First-principles data

According to r²SCAN+rVV10, antipolar orthorhombic Hf0.5Zr0.5O2 (space group Pbca) with an anion-site N fraction of 3.12% and a compensating O-site vacancy fraction of 1.56% (lattice-matched to the polar phase's (111) plane under 0% biaxial strain, own minimum-energy orientation, cation disorder from a single Hf16Zr16O61N2 SQS) (remark: not checked against measurements) has an energy relative to the polar orthorhombic Pca2_1 film of -11.8 meV per formula unit.
At the rev-vdW-DF2 level, cyclo[CH(CH2CH3)CH2CH2CH2CH2] adsorbed on Al-terminated Ni2Al3(10-11) shows a longest carbon-carbon bond length in the adsorbate of 1.55 Å.
According to PBEsol ΔSCF on r²SCAN+rVV10 geometries, a Cl atom (in BCl2; bonded to B; accepting 2 H bonds from N; one of 2 alike) of the adsorbed product of the step N-H* + BCl3 → N-BCl2* + HCl on TiN(111) slab capped by a complete layer of NH in place of the next N plane (coverage 1.08 × 10¹⁴ cm⁻²) (remark: not checked against measurements; an idealized termination; the product may have lower forms; the hole is probably overscreened in this small cell) has a BE(Cl 2p3/2) + Φ(adsorbate-free surface) − BE(Cl 2p3/2, Cl bonded to B in BCl3 gas) of -4.15 eV.
According to HSE06 + one-dimensional multiphonon theory, a Pt_Zn center in ZnO (N↑ − N↓ equivalent to 1 μB at q = +1 and 0 μB at q = 0) (remark: the spin is unsure; near or past the s-wave limit, so it only shows fast capture; such values missed their lab check badly, and real capture can be far faster) has an electron capture cross section by direct multiphonon emission at 300 K for the defect in charge state +1 of 9e-14 cm², an electron capture cross section by direct multiphonon emission at 150 K for the defect in charge state +1 of 1.5e-13 cm², an electron capture cross section by direct multiphonon emission at 450 K for the defect in charge state +1 of 6.5e-14 cm², a C_n (300 K, direct multiphonon capture, defect charge q = +1 before capture) of 2.1e-06 cm³/s and an E_a of the electron capture cross section around 300 K, defect initially in charge state +1 of -0.02 eV.